Q: What does PBEsol on r²SCAN geometries give for La on Ti's site in amorphous Ru50Ti50 (mean over sites) (remark: not checked against measurements; a learned potential made the glass; only 1 site gave a value)?
A: The E_sub (vs. bulk La and bulk Ti) is 2.00 eV.